Computed values

Ge2 O6 Sn1 Zn1 [C2/c, monoclinic] | r²SCAN with spin–orbit coupling | spin splitting ΔEVB: 0.00 meV | linear spin-splitting coefficient for holes: 0.00 eV Å | magnitude of the conduction-band spin splitting: 0.00 meV | CB spin-splitting coefficient α: 0.00 eV Å